DFT-PBEsol gives trigonal WMo2CrN4 (space group P3m1, #156) (uniaxial strain ∥ [0001]: -4.5%) a lattice constant a of 2.830 Å, a lattice constant c of 10.63 Å, a density of 10.89 g/cm³, a mean distance to the nearest neighbour of 2.082 Å, a shortest distance from Cr to its first shell of neighbours of 2.019 Å and a longest distance from Cr to its first shell of neighbours of 2.039 Å.
DFT-r2SCAN gives monoclinic Ge5S2Se3 (space group C2/m, #12) (at 1 GPa) a lattice constant a of 12.90 Å, a lattice constant b of 3.892 Å, a lattice constant c of 9.515 Å, a density of 5.306 g/cm³, a mean distance to the nearest neighbour of 2.713 Å and a shortest distance from S to its first shell of neighbours of 2.688 Å.
DFT-r2SCAN predicts that monoclinic AuAg2Cu2In7 (space group P2, #3) ((001) biaxial strain, ε = -3%) has a lattice constant a of 5.215 Å, a lattice constant b of 9.319 Å, a lattice constant c of 5.829 Å, a density of 9.251 g/cm³, a mean distance to the nearest neighbour of 2.750 Å and a shortest distance from Au to its first shell of neighbours of 2.846 Å.
PBE+U predicts that rhombohedral Mn2NiMoO6 (space group R3, #146) has a lattice constant a of 5.296 Å and a lattice constant c of 13.95 Å.
DFT-PBEsol gives monoclinic GeSiO4 (space group P21, #4) (uniaxial strain ∥ [100]: +3%) a lattice constant a of 5.149 Å, a lattice constant b of 5.036 Å, a lattice constant c of 7.027 Å, a density of 3.002 g/cm³, a mean distance to the nearest neighbour of 1.665 Å and a shortest distance from O to its first shell of neighbours of 1.620 Å.
DFT-PBEsol predicts that Ta2MoHg (space group Fm-3m) (at 8 GPa) has a lattice constant a of 6.464 Å, a density of 16.19 g/cm³, a mean distance to the nearest neighbour of 2.799 Å, a shortest distance from Ta to its first shell of neighbours of 2.799 Å, a longest distance from Ta to its first shell of neighbours of 2.799 Å and a change in volume of -3.439 %.
DFT-r2SCAN predicts that T-La2CuO4 (space group I4/mmm, #139) has a lattice constant a of 3.783 Å, a lattice constant c of 13.17 Å, a density of 7.146 g/cm³, a mean distance to the nearest neighbour of 2.138 Å, a shortest distance from La to its first shell of neighbours of 2.322 Å and a longest distance from La to its first shell of neighbours of 2.322 Å. In experiments on La2CuO4 (I4/mmm), a = 3.81, c = 13.18 Å (tetragonal). In experiments on La2CuO4 (Cmce), the density is 7.03 g/cm³ (single crystal, annealed in N2).
DFT-PBEsol gives orthorhombic FeCo2Ni4Au (space group Pmm2, #25) a lattice constant a of 3.579 Å, a lattice constant b of 3.600 Å, a lattice constant c of 7.028 Å, a density of 11.10 g/cm³, a mean distance to the nearest neighbour of 2.465 Å and a shortest distance from Ni to its first shell of neighbours of 2.432 Å.
DFT-PBEsol predicts that trigonal TiCoNiSi6 (space group P3m1, #156) (uniaxial strain ∥ [1-100]: +1%) has a lattice constant a of 3.684 Å, a lattice constant c of 10.73 Å, a density of 4.433 g/cm³, a mean distance to the nearest neighbour of 2.315 Å, a shortest distance from Ti to its first shell of neighbours of 2.586 Å and a longest distance from Ti to its first shell of neighbours of 2.831 Å.
DFT-PBE predicts that SnWO5 (space group Pm) (at 4 GPa) has a lattice constant a of 3.774 Å, a lattice constant b of 3.771 Å, a lattice constant c of 6.641 Å, a density of 6.750 g/cm³, a mean distance to the nearest neighbour of 1.906 Å and a shortest distance from O to its first shell of neighbours of 1.807 Å.
DFT-PBEsol predicts that tetragonal MgZrRuIn (space group P4mm, #99) has a lattice constant a of 3.272 Å, a lattice constant c of 7.008 Å, a density of 7.337 g/cm³, a mean distance to the nearest neighbour of 2.805 Å, a shortest distance from Ru to its first shell of neighbours of 2.706 Å and a longest distance from Ru to its first shell of neighbours of 2.794 Å.
DFT-PBEsol gives monoclinic YNbO4 (space group P21, #4) a lattice constant a of 5.159 Å, a lattice constant b of 5.177 Å, a lattice constant c of 5.333 Å, a density of 5.788 g/cm³, a mean distance to the nearest neighbour of 2.016 Å and a β of the conventional cell of 98.01 °. When YNbO4 (C2/c) is measured, the density is 5.52 g/cm³.